First-principles data

Q: What does DFT-r2SCAN give for BaAg2S2 (I4/mmm) (remark: doubtful: the result may have an error that comes from the set-up or the analysis)?
A: The directionally averaged linear coefficient of thermal expansion (CTE) at 300 K is 23.28 ×10⁻⁶ K⁻¹ and the CTE ∥ c at 300 K is 16.09 ×10⁻⁶ K⁻¹.

Task: estimate the MACE-MPA-0 (machine-learned potential) result for Nb5Ga (P2/m) (uniaxially strained by +1.5% along [100]).
Answer: V/N 17.7 Å3/atom

Q: What does DFT-r2SCAN give for MgZrCuZn (F-43m)?
A: The DOS within ~0.2 eV of EF is 0.383 states/eV per atom and the average electron speed at the Fermi level is 6.414 10⁵ m/s.

Q: What does PET-OMat-S+D3(BJ) (machine-learned potential) give for MgCd3HgS5 (R3m)?
A: The E_form is -0.75 eV/atom.

Q: What does PET-OMat-S+D3(BJ) (machine-learned potential) give for B2PSb (R3m)?
A: The isotropic average of the lattice thermal conductivity tensor at 300 K is 110.8 W m-1 K-1, the κ_lat ⊥ c at 300 K is 142.6 W m-1 K-1 and the κl,avg (300 K, no isotope scattering) is 128.8 W m-1 K-1.

Q: What does DFT-r2SCAN give for Y2CuZnAs2O2 (P-4m2) (+2.4% biaxial strain in the (110) plane)?
A: The relative change in the (110) interplanar spacing is -1.499 %.

Task: estimate the DFT-HSE06 result for MgTiIrZn (F-43m) (remark: without LO-TO splitting).
Answer: highest-frequency Γ mode without LO–TO splitting 317 cm⁻¹

Task: estimate the DFT-PBEsol result for Pt2AgZn (P4/mmm) (remark: without LO-TO splitting).
Answer: highest-frequency Γ mode without LO–TO splitting 223 cm⁻¹

Task: estimate the DFT-PBEsol result for InAlAsSb (P222_1).
Answer: unit-cell edge length a 6.106 Å, b-axis lattice constant 6.106 Å, c-axis length 6.099 Å, crystal density 4.944 g/cc and mean nearest-neighbour distance 2.581 Å

Task: estimate the DFT-HSE06 result for SrCaLi2P2 (P-3m1).
Answer: theoretical minimum direct band gap 2.230 eV

Q: What does DFT (LDA) give for V6Mo3Al2Zn (Immm) (remark: doubtful: it includes the strain energy of another functional's geometry)?
A: The enthalpy of mixing ΔH_mix from the Fm-3m end members V2MoAl and V2MoZn is -1.173 meV atom⁻¹.

Q: What does DFT-HSE06 give for Au2AgSb2Sn (P-4m2)?
A: The E_form is 0.01 eV/atom.

Q: What does MACE-MPA-0 (machine-learned potential) give for InGaSbAs (P3m1)?
A: The E_form is -0.17 eV/atom.

Q: What does PET-OMat-S (machine-learned potential) give for Pr2Ag2ZnHgGa4 (C222)?
A: The V/N is 21.1 Å3/atom.

Task: estimate the r2SCAN+D4 result for Ba4O3F2 (C2/m).
Answer: E_form -3.21 eV/atom

Task: estimate the PET-OMAD-S (machine-learned potential) result for ordered TaSi0.5Ge0.5 (P2/m).
Answer: E_form -0.21 eV/atom

Task: estimate the DFT-r2SCAN result for RbLaSnBr6 (P312) (+1% biaxial strain in the (11-20) plane).
Answer: total energy per atom referenced to zero strain 0.244 meV atom⁻¹ and mean in-plane normal stress in the tension-positive convention 0.095 GPa

Q: What does AM05 give for VAlO3 (R-3)?
A: The net magnetic moment μ is 0.40 μB per atom.

Task: estimate the DFT-r2SCAN result for Ag3NbSeTe3 (R3m).
Answer: E_form -0.26 eV/atom

Task: estimate the rVV10 result for ordered Ga2Se1.5Te1.5 (Cm) (remark: doubtful: it relaxed to a cell whose proportions differ from the given one's by over 8%).
Answer: CBM effective mass 0.32 m0

Task: estimate the PET-OMat-S (machine-learned potential) result for Ti2FeCoAl8 (I4/mmm) (on the lattice of Mn2FeCoAl8).
Answer: lowest optical-branch frequency at the BZ center (negative for an imaginary mode) 112.0 cm⁻¹

Task: estimate the DFT-r2SCAN result for AuAlS2 (C2/c) (biaxially strained by +1.5% in the (001) plane, cell otherwise fixed) (remark: without LO-TO splitting).
Answer: highest-frequency Γ mode without LO–TO splitting 440 cm⁻¹

Q: What does DFT-r2SCAN give for YCrF6 (R-3) ((0001) biaxial strain, ε = -1.5%)?
A: The theoretical electronic band gap is 3.49 eV.

Task: estimate the DFT-HSE06 result for SrMgPtSi2 (F222).
Answer: DOS within ~0.4 eV of EF 0.275 states/eV per atom and maximum zone-centre vibrational frequency of the computational cell 403.5 cm⁻¹

Task: estimate the DFT (LDA) result for Ca2HgF6 (Immm).
Answer: CBM effective mass 0.65 m0

Task: estimate the r2SCAN+D3(BJ) result for AsOF (Pna2_1).
Answer: V/N 16.7 Å3/atom

Task: estimate the r2SCAN+D3(BJ) result for Li2NaInCl6 (R3) ((10-10) biaxial strain, ε = -2.4%).
Answer: V/N 20.9 Å3/atom

Task: estimate the optPBE-vdW result for V4RhAu3 (I4/mmm).
Answer: DOS within ~0.2 eV of EF 1.016 states/eV per atom

Q: What does MS-B86bl give for VMo5Ge2 (P-4m2) (on the lattice of TiMo5Ge2)?
A: The DOS within ~0.2 eV of EF is 0.537 states/eV per atom.

Q: What does MACE-MPA-0 (machine-learned potential) give for BaSr2Tl3Sn3H3 (R3) (remark: without LO-TO splitting)?
A: The highest-frequency Γ mode without LO–TO splitting is 773 cm⁻¹.

Q: What does SCAN give for KYSe2 (P-3m1)?
A: The theoretical electronic band gap is 2.43 eV.

Q: What does vdW-DF2 give for Ti2Ge (I4/mmm)?
A: The DOS within ~0.2 eV of EF is 1.110 states/eV per atom and the relative energy vs. the P-62m polymorph is 13.97 meV atom⁻¹.